Calculated properties

the Al adatom on Al-terminated D022 Al3Nb(101), ideal cut, lowest-energy termination by PBEsol (remark: the same calculation in r2SCAN missed its lab check on pure metals' adatoms; this ideal face wouldn't be stable in equilibrium) => barrier height for migration along the [010] direction 0.57 eV, activation energy Q for [010] diffusion, formation plus migration, at exact stoichiometry and 300 °C 0.94 eV, E_m⊥, migration barrier perpendicular to the [010] direction 0.65 eV, activation energy Q for diffusion transverse to [010], formation plus migration, at exact stoichiometry and 300 °C 1.02 eV
the gas-phase ion-pair formation e⁻ + SeHBr → SeH⁺ + Br⁻ + e⁻ by r2SCAN-D4//ωB97X-D3(BJ) (remark: not checked against measurements) => 0 K thermochemical threshold energy 8.64 eV
freestanding (100)-oriented monoclinic Hf₀.₅Zr₀.₅O₂ (P21/c) thin film with a thickness of 6 cation layers, Hf and Zr ordered in alternating planes, 2 × (O → NH) per face per 27 Å² surface cell by LDA on r2SCAN+rVV10 geometries (remark: not checked against measurements; sensitive to the arrangement of H) => absolute vacuum-level difference between the two surfaces 0.00 eV
gaseous Si(SiH3)2, name: bis(silyl)silicon by ωB97M-V//ωB97X-D3(BJ) => vertical ionization energy 8.60 eV, first adiabatic ionization energy 7.85 eV
layered hexagonal (held flat) AlN with Zn on 12.5% of the cation sites and Hf on 12.5% of the cation sites, stress-free, one quasi-random Al36Zn6Hf6N48 cell by r2SCAN+rVV10 => volume per cation site 21.01 Å³, lattice parameter ratio c/a 1.277
electron-induced heterolytic cleavage GaH₃(CO) → GaH₂(CO)⁺ + H⁻ in the gas phase by r2SCAN-D4//ωB97X-D3(BJ) (remark: not checked against measurements) => 0 K thermochemical threshold energy 9.36 eV
a 4-layer stack of MoS2 in AbA BcB AbA BaB stacking, sites lettered from the bottom, anions in capitals by r2SCAN+rVV10 => vdW gap d_vdW between layers 1 and 2 from the bottom (atomic plane to atomic plane) 3.100 Å, vdW gap d_vdW between layers 2 and 3 from the bottom (atomic plane to atomic plane) 3.092 Å, vdW gap d_vdW between layers 3 and 4 from the bottom (atomic plane to atomic plane) 3.120 Å
loss of one Cl atom from adsorbed AlCl4 to the Al/Ni-terminated NiAl(110) surface, leaving AlCl3* and Cl* by RPBE//rev-vdW-DF2 => transition-state energy relative to the adsorbed reactant 1.00 eV
Ni(CH₂CHCH₂)(CH₂CCH₂) on the Si-terminated (111) surface of NiSi₂ by r2SCAN+rVV10//rev-vdW-DF2 (remark: the same calculation in rev-vdW-DF2 missed its lab check) => formation energy with Ni(s), CH₄(g) and H₂(g) as reference states 5.41 eV
single W adatom on the Ta(110) surface alloy with 25 at.% Al in the outermost layer by r2SCAN+rVV10 (remark: not checked against measurements; the added element's arrangement is assumed) => adatom migration barrier for hopping in the most favourable direction 1.502 eV, activation barrier for atomic exchange between the adatom and the surface layer 1.560 eV
one In atom filling a monovacancy 3.7 Å beneath the Rh(100) surface by rev-vdW-DF2 (remark: this method missed its lab check on pure metals) => E_form(In_Rh) with respect to InH₃(g) − 3/2 H₂(g) and solid Rh -2.24 eV
monoclinic HfO₂, Ti interstitial (Tiᵢ), charge -1, spin 1/2, about C1 symmetry, nucleus: Hf with 7 O at 2.03 to 2.27 Å, 5.09 Å from the atom with the most spin by DD-PBE0 on HSE06 geometries => N↑ − N↓ in the atom's Voronoi cell 0.007 electrons
gaseous Te(CF3)⁺, triplet, cation of: (trifluoromethyl)tellurium by r2SCAN-D4//ωB97X-D3(BJ) (remark: the singlet is spin-contaminated, so the true gap is probably about twice this) => E(singlet) − E(triplet) 0.35 eV
amorphous WSi₂ (a-WSi₂), melt-quench model, fixed atomic positions by r2SCAN + Kubo-Greenwood on PBEsol geometries (remark: this method missed its lab check on glasses; the true value may be far higher, owing to localization; such Si-rich glasses come out far too low; not fully relaxed; a learned potential made the glass) => electrical resistivity in the T → 0 limit 315 μΩ-cm
pristine Mo(110), reaction MoCl5 → MoCl4* + Cl* at a full inhibitor layer of trimethoxy(propyl)silane (bound by Si(nPr)(OMe)3 → SiC5H13O2* + CH2O* + ½ H2; 2.0 per nm²), at a gas pressure of 10 Pa, in a 1.54 nm² simulation cell by transition-state theory on rev-vdW-DF2//r2SCAN+rVV10 (remark: not checked against measurements; an upper limit; the inhibitors move aside, over an unknown barrier; with estimated vibrations) => log10 of the fraction of impinging molecules that react at 400 °C 0.0
gaseous Zr(OiPr), name: isopropoxozirconium by PBE0-D3(BJ)//ωB97X-D3(BJ) (remark: not checked against measurements) => vertical ionization energy 5.69 eV, first adiabatic ionization energy 5.63 eV, E(neutral) − E(anion) with both at the neutral equilibrium geometry 0.41 eV, electron affinity E(optimized neutral) − E(optimized anion) 0.52 eV, vertical photodetachment energy of the anion 0.64 eV